Simulation summary

[DD-RSH-CAM with spin-orbit coupling] BaC4O4 [I4/mcm, no. 140]: computed bandgap difference (lowest direct − fundamental, DD-RSH-CAM) = 0.08 eV
[DD-RSH-CAM with spin-orbit coupling] hexagonal perovskite Nb4Ba5O15: computed bandgap difference (lowest direct − fundamental, DD-RSH-CAM) = 0.02 eV